Computed values

LDA gives a neutral O_i center in cristobalite-type GeO2 (#92) (24-atom simulation cell, O-rich chemical potentials) (remark: doubtful: it includes the strain energy of another functional's geometry) a formation energy of 1.0 eV. optB88-vdW predicts that BaIr2Sn2 (100) (#129) (slab thickness = 4.5 Å) has a work function of 3.4 eV. Experiment gives SrHfO3 (cubic perovskite, Pm-3m) a band gap of 6.1 eV. DD-RSH-CAM predicts that SrHfO3 (#63) has a computed widest gap near the Fermi level of 6.862 eV and a computed gap between filled and empty levels of 6.862 eV. LDA predicts that a neutral C vacancy in V3C2 (R-3c) (40-atom cell) has a density of states within about 0.4 eV of the Fermi level of 0.590 states/eV per atom. r2SCAN predicts that ZrCd3 (111) (#221) (slab thickness = 7.5 Å) has a density of states within about 0.2 eV of the Fermi level of 0.943 states/eV per atom. HSE06 predicts that a neutral Li-on-As antisite in Li2BaAs2 (I4/mmm) (45-atom cell) has a computed widest gap near the Fermi level of 0.530 eV and a computed gap between filled and empty levels of 0.530 eV. r2SCAN predicts that an Au_Tl center (site 1 of 2) in KTl (#194) (1 in every 16 substituted) has a largest spin moment on one atom of 0.128 μB. PBEsol predicts that W2PdPt5 (#21) has a density of states within about 0.4 eV of the Fermi level of 0.651 states/eV per atom and an energy of mixing from WPd3 and WPt3 in the I4/mmm structure of -11.22 meV/atom. r2SCAN+rVV10 gives a neutral V_W center in TaWS2Se2 (#160) (supercell of 24 atoms) a density of states within about 0.4 eV of the Fermi level of 0.593 states/eV per atom. r2SCAN predicts that a Sb_Mn center in tau-MnAl (#123) (1 in every 16 substituted) has a substitution energy of 2.3 eV. HSE06 gives a Ge_Pd center in Cu3Au-type PdCu3 (1 in every 8 substituted) a density of states within about 0.4 eV of the Fermi level of 0.221 states/eV per atom. r2SCAN gives the (110) surface of VFe2Pt2 (C2/m) (9.5 Å film) (remark: doubtful) a magnetic moment of 0.8 μB/atom. r2SCAN gives Mo substituting for Si (site 5 of 5) in 15R-SiC (R3m) (2.86% Mo) a net spin moment of the cell of 2 μB. PET-OMat-S (machine-learned potential) predicts that Ag12AlGa5 (#189) has a bulk modulus of 83 GPa. MACE-MPA-0 (machine-learned potential) gives Mn2FeGa (#225) (remark: without LO-TO splitting) a highest zone-center phonon of 236 cm-1. HSE06 predicts that PtAu3 (#123) has a density of states within about 0.2 eV of the Fermi level of 0.287 states/eV per atom and a mean Fermi velocity of 11.58 10⁵ m/s. PBEsol predicts that CsHSe (11-20) (#160) (slab thickness = 14.0 Å) has an ionization potential of 4.5 eV. HSE12s predicts that YWN3 (010) (#12) (slab thickness = 5.3 Å) has an electron affinity of 4.3 eV. r2SCAN predicts that MgLaCuAs2 (P3m1) has a volume of 22 Å³/atom. PBEsol predicts that the (110) surface of AuNiSb (F-43m) (6.4 Å film) has a work function of 4.8 eV. PBEsol gives a neutral Vac_Co center in VFeCoGa (#216) (pure-element reservoirs, 32-atom supercell) a formation energy of 0.8 eV. r2SCAN predicts that K2LaReN4 (100) (#82) (slab thickness = 12.1 Å) has a computed smallest direct gap of 2.556 eV. PBEsol gives TiW2NbO8 (100) (#65) (slab thickness = 10.1 Å) a density of states within about 0.2 eV of the Fermi level of 0.337 states/eV per atom. HSE06 gives ScCuIn (#194) a computed band gap of 0.0 eV.